{"compound": "Si: silicon with 1 Ge and 1 Sb added, and 3 Si removed, in charge state −1, structure 417c32", "method": "PBEsol", "energy change from the start [eV]": -1.05}
{"compound": "SiC: 4H-SiC with 1 O added, and 2 C and 1 Si removed, in charge state +2, structure 2fb7d6", "method": "PBEsol", "energy change from the start [eV]": -3.00}
{"compound": "HfO2: polar orthorhombic HfO2 with 1 Si, 1 Y and 1 H added, and 2 Hf removed, structure 9c29ad", "method": "PBEsol", "energy change from the start [eV]": -0.58}
{"compound": "GaN: the GaN(10−10) surface with 2 N and 4 H added, structure 5b8f96", "method": "PBEsol", "energy change from the start [eV]": -1.01}
{"compound": "SiO2: α-quartz with 1 C and 2 H added, in charge state +2, structure ff2d3c", "method": "PBEsol", "energy change from the start [eV]": 0.76}